DFT results

Crystal, System, Theory, CQ(⁶⁹Ga) [MHz], Spin-up minus spin-down electron count in the atom's Voronoi cell [electrons]
wurtzite GaN, "Pd(Ga) defect, charge 0, spin 3/2, about C3v symmetry, nucleus: Ga with 4 N at 1.93 to 1.95 Å, 3.21 Å from the atom with the most spin, mean of 6 alike", DD-PBE0 on HSE06 geometries, -4.31, 0.006